fluckite CaMn(HAsO4)2·2H2O: theory against experiment

Density
- calculated, r²SCAN+U+rVV10: 3.18 g/cm³
- lab: 3.11 g/cm³ (fluckite, calculated from X-ray cell)